Computed values

We ran M05-2X on GaBSb2 (P-4m2) and found that its calculated Eg is 2.51 eV.
When CaAuSb (P63mc) (+1.6% biaxial strain in the (10-10) plane) is calculated with LAK, the calculated Eg is 0.00 eV.
When MoW5Ir4Ni2 (Cm) (-2.4% biaxial strain in the (001) plane) is calculated with HSE06, the calculated Eg is 0.00 eV.
When C7H5Br2NO2 (P-1) (at 2 GPa) is calculated with HSE06+D3(BJ), the calculated Eg is 3.61 eV.